- La3ScO6 (R3): GGA-PBEsol formation energy -3.49 eV per atom
- hexagonal K$_3$Sb (potassium antimonide) (P6$_3$/mmc), (0001) surface plane, 10.7-Å-thick slab: HSE06@PBE ionization energy 2.72 eV; vs expt.: K3Sb (phase not stated): ionisation energy 2.6 eV (film, photoelectric threshold energy, photoemission threshold)
- Hf2GeSi3N8 (Pm): PET-OMAD-S (machine-learned potential) shear modulus (Hill average) 57.81 GPa, Young's modulus (Hill average) 157.4 GPa, highest zone-centre vibration of the computed cell 1004 cm⁻¹, Poisson's ratio (Hill average) 0.362, longitudinal speed of sound in a polycrystal 6.715 km/s, transverse speed of sound in a polycrystal 3.126 km/s
- (10-10) trigonal N$_3$V$_2$Zr surface (P-3m1), 7.8-Å-thick slab: GGA-PBE theoretical band gap 0.00 eV